Computed values

Ca$_{2}$TiRuO$_{6}$ (space group P2$_{1}$/c) by r²SCAN -> spontaneous magnetization 0.21 T, spin polarization at E$_{F}$ -100 %